First-principles data

crystal & space group & method & remark & result & experiment \\
\hline
galena (lead sulfide) & No. 225 & GGA-PBE & - & lattice constant a 6.009 Å; density 7.324 g/cm³; mean distance to the nearest neighbour 3.005 Å & a = 5.936 Å (cubic, 299 K), density = 7.5973 g/cm³ (cubic) \\
Cd₈SSe₄Te₃ & No. 156 & LDA & doubtful: it includes the strain energy of another functional's geometry & formation energy -0.42 eV/atom & - \\
omeiite (OsAs₂) & - & PET-MAD-S 1.6 (machine-learned potential) & - & shear modulus (Hill average) 134.1 GPa; Young's modulus (Hill average) 315.3 GPa & - \\
VW₃S₂Se₆ & No. 6 & PBE+D3(BJ) & - & formation energy -0.68 eV/atom & - \\